First-principles data

gaseous ZnCl2(OH2), name: aquadichlorozinc; binary-encounter-Bethe (BEB) theory on Hartree-Fock orbitals with an ωB97M-V threshold (remark: not checked against measurements); total electron-impact ionization cross section Q$_{ion}$(100 eV) 11.0 Å²; total electron-impact ionization cross section Q$_{ion}$(200 eV) 9.02 Å²; total electron-impact ionization cross section Q$_{ion}$(500 eV) 5.58 Å²; total electron-impact ionization cross section Q$_{ion}$(1000 eV) 3.50 Å²
ScCl3* + AlCl2* → AlCl3* + ScCl2* step on the (111) surface of Al3Sc with mixed Al/Sc termination; rev-vdW-DF2 (remark: this method puts whole depositions too far uphill); ΔE$_{rxn}$ (species adsorbed separately) 0.88 eV
wurtzite AlN with Gd on 8.33% of the cation sites, (0001) film at +1% biaxial strain, one quasi-random Al44Gd4N48 cell, single domain; DFT (r2SCAN) (remark: the same calculation in r2SCAN+rVV10 missed its lab check); d$_{33}$,f along the film normal 5.64 pm/V
an isolated pair of neutral Kr and Xe atoms, lowest electronic state found, spin-unrestricted; scalar-relativistic r2SCAN; net unpaired electron count at an internuclear distance of 0.7 Å 2; net unpaired electron count at an internuclear distance of 0.8 Å 2; net unpaired electron count at an internuclear distance of 0.9 Å 2; net unpaired electron count at an internuclear distance of 1 Å 2; net unpaired electron count at an internuclear distance of 1.1 Å 2; net unpaired electron count at an internuclear distance of 1.2 Å 2
dissociation of adsorbed CH$_4$ into adsorbed CH$_3$ and H on Rh(211); optB88-vdW//rev-vdW-DF2 (remark: not checked against measurements); ΔE$_{rxn}$ (species adsorbed separately) -0.20 eV
the gas-phase dissociative electron attachment e⁻ + GeH3(NMe2) → GeH2(NMe2)⁻ + H; PBE0-D3(BJ)//ωB97X-D3(BJ) (remark: not checked against measurements); thermodynamic energy threshold E$_{thr}$ at 0 K 1.77 eV
the reaction 7/3 IrAl(s) + IrCl(CO)3(g) → Al2O3(s) + 10/3 Ir(s) + 3 C(s) + 1/6 [AlCl3]2(g); RPBE//rev-vdW-DF2 (remark: this method missed its lab check, putting depositions too far uphill); electronic energy change of the reaction, ΔE -5.84 eV; Gibbs free energy change at 200 °C for gaseous reactants and products each at 1 bar -4.38 eV; Gibbs free energy change at 300 °C for gaseous reactants and products each at 1 bar -4.09 eV; Gibbs free energy change at 400 °C for gaseous reactants and products each at 1 bar -3.80 eV
gaseous PbOF, name: fluorooxolead; ωB97X-D3(BJ); d(Pb–O) 2.103 Å; d(Pb–F) 2.040 Å; F-Pb-O bond angle 94 degrees
Si0.5Ge0.5(100)-(2×1), with one H on each dimer atom, etch step (*Ge)(*GeH)(*Si)SiF + HF(g) + H2O(g) → (*Ge)(*GeH)SiF2 + *SiH + H2O(g) (HF breaking the Si-Si back bond, with H2O as the proton's relay), at the Si that starts bonded to F at 1.61, Si at 2.36, Ge at 2.40 and Ge at 2.46 Å, whose 2.36 Å bond breaks, 1.22 nm² cell; HSE06-D3(BJ)//r2SCAN+rVV10 with a ωB97M-V cluster correction (remark: not checked against measurements; one random arrangement of the alloy); ΔE$_{ads}$ of the co-adsorbed reactant pair (negative if favorable) -0.82 eV; net energy change from isolated reactants to isolated products -0.98 eV; ΔE$_{rxn}$ from isolated reactants to adsorbed products (before desorption) -1.31 eV; desorption energy of the gas-phase product 0.33 eV
the reaction TiCl4* → TiCl3* + Cl* on Al-terminated Al3Ti(110); rev-vdW-DF2 (remark: this method puts whole depositions too far uphill); ΔE$_{rxn}$ (species adsorbed separately) 0.41 eV
Ru_4 cluster on α-cristobalite SiO$_2$(101) with 4.9 single silanols per nm², lowest-energy geometry found, no chemical reaction with the support; rev-vdW-DF2 (remark: the same calculation in r2SCAN+rVV10 missed its lab check; rests on an intact structure that is metastable against reacting with the surface); E$_{form}$ per atom (vs. bulk metal) 3.51 eV; per-atom atomization energy of the supported cluster, to free atoms and the bare surface 3.65 eV; E$_{frag}$ (2 + 2 atoms, fragments adsorbed) 4.80 eV
Au [Fm-3m], W on Au's site next to a vacancy of Au, in the lowest form on its migration path; DFT (r2SCAN); site-projected magnetic moment at the solute, μ$_{solute}$ 1.7 μ_B; change in total magnetic moment due to the defect 2.9 μ_B